DFT results

At the PET-OMat-S (machine-learned potential) level, monoclinic niobium iridium platinum silicide (Nb2IrPtSi2) in P2_1/c (m/n superlattice, m = 2, n = 2) shows a bulk elastic modulus of 228 GPa.
According to DFT-PBEsol, trigonal Ni2TeSe3S3 in P-31m (m/n superlattice, m = 2, n = 2) has a bulk elastic modulus of 68 GPa.
At the SevenNet-0+D3(BJ) (machine-learned potential) level, La2AgAuO4 in P-1 (1 + 1 superlattice) shows a bulk elastic modulus of 96 GPa.
At the PET-OMAD-S (machine-learned potential) level, rhombohedral zirconium tantalum carbide (ZrTaC2) in R-3m (m/n superlattice, m = 2, n = 2) shows a bulk elastic modulus of 257 GPa.
According to PET-OMAD-S (machine-learned potential), hexagonal barium strontium oxide (BaSrO2) in P-6m2 (m/n superlattice, m = 1, n = 1) has a bulk elastic modulus of 78 GPa.
According to PET-OMat-S (machine-learned potential), orthorhombic Y6PdPtZn4 intermetallic in Pmmm (m/n superlattice, m = 1, n = 1) has a bulk elastic modulus of 69 GPa.
At the DFT-PBEsol level, trigonal francium potassium silver telluride (FrKAg2Te2) in P-3m1 shows a bulk elastic modulus of 27 GPa.
At the SevenNet-0 (machine-learned potential) level, monoclinic bismuth tantalum vanadium oxide (Bi2TaVO8) in P2/c (m/n superlattice, m = 2, n = 2) shows a bulk elastic modulus of 122 GPa.
At the SevenNet-l3i5 (machine-learned potential) level, monoclinic Fe2Co2Ni3Pd3 intermetallic in Pc (m/n superlattice, m = 2, n = 2) shows a bulk elastic modulus of 153 GPa.
According to MACE-MPA-0 (machine-learned potential), orthorhombic LuScMn2Ru2Ge4 in C222 has a bulk elastic modulus of 130 GPa.
According to DFT-PBEsol, wurtzite ZnO in P63mc has a bulk elastic modulus of 145 GPa. As measured, it has a bulk modulus of 139.4 GPa (zincite, polycrystal, 298 K, adiabatic, 99% dense, ultrasonic interferometry).
According to vdW-DF-C09, trigonal cesium potassium barium antimonide (CsKBa2Sb2) in P-3m1 (m/n superlattice, m = 1, n = 1) has a bulk elastic modulus of 27 GPa.
At the PET-OMat-S (machine-learned potential) level, Ta2WAl in P4/mmm shows a bulk elastic modulus of 196 GPa.
At the PET-MAD-S 1.6 (machine-learned potential) level, tetragonal Pd4AgAuSn2 intermetallic in P4/nmm (m/n superlattice, m = 2, n = 2) shows a bulk elastic modulus of 126 GPa.
According to PET-OMat-S (machine-learned potential), orthorhombic Fe2Ni5Pd5 intermetallic in Pmma (m/n superlattice, m = 2, n = 2) has a bulk elastic modulus of 145 GPa.
According to EAM (force field), orthorhombic TiAg3 intermetallic in Pmmn has a bulk elastic modulus of 110 GPa.
According to PET-OMat-S (machine-learned potential), tetragonal HfTiCo2Pd2In2 in P4mm (m/n superlattice, m = 1, n = 1) has a bulk elastic modulus of 141 GPa.
According to PET-OMat-S (machine-learned potential), tetragonal ZrTiMn2Co2 intermetallic in P-4m2 (m/n superlattice, m = 2, n = 2) has a bulk elastic modulus of 145 GPa.
At the MACE-MPA-0+D3(BJ) (machine-learned potential) level, trigonal Y2H2ClI3 in P3m1 shows a bulk elastic modulus of 28 GPa.
At the PET-OMat-S (machine-learned potential) level, tetragonal MoCo2Ga intermetallic in I4/mmm shows a bulk elastic modulus of 206 GPa.
According to DFT-r2SCAN, orthorhombic CdTiAlGa intermetallic in Pmmm (m/n superlattice, m = 1, n = 1) has a bulk elastic modulus of 105 GPa.
At the SevenNet-l3i5 (machine-learned potential) level, tetragonal Sc2AuCd intermetallic in P4/mmm shows a bulk elastic modulus of 74 GPa.
At the PET-OMAD-S (machine-learned potential) level, monoclinic Cs2CAs2 in C2/m shows a bulk elastic modulus of 11 GPa.
At the DFT-HSE06 level, cubic lithium cobalt iridium silicide (LiCoIrSi) in F-43m (m/n superlattice, m = 1, n = 1) shows a bulk elastic modulus of 223 GPa.
At the PET-MAD-S 1.6 (machine-learned potential) level, orthorhombic palladium copper silver antimonide (Pd3CuAgSb) in Pmma (m/n superlattice, m = 2, n = 2) shows a bulk elastic modulus of 121 GPa.
At the DFT-PBEsol level, cubic HfAuIn intermetallic in F-43m shows a bulk elastic modulus of 128 GPa.
According to DFT-PBEsol, hexagonal cesium barium antimonide (CsBaSb) in P6_3/mmc has a bulk elastic modulus of 23 GPa.
According to PET-OMAD-S (machine-learned potential), trigonal scandium bismuth telluride (Sc3Bi2Te) in P-3m1 has a bulk elastic modulus of 64 GPa.
According to EAM (force field), orthorhombic ZrTaCo intermetallic in Fmmm has a bulk elastic modulus of 156 GPa.
At the PET-OMat-S (machine-learned potential) level, orthorhombic hafnium tantalum tungsten silicide (HfTaW2Si2) in Fmm2 shows a bulk elastic modulus of 220 GPa.
According to PET-OMat-S (machine-learned potential), orthorhombic ScCo2AlGa intermetallic in Cmmm (m/n superlattice, m = 1, n = 1) has a bulk elastic modulus of 116 GPa.
According to PET-OMat-S (machine-learned potential), tetragonal Y2FeAu intermetallic in P4/mmm has a bulk elastic modulus of 66 GPa.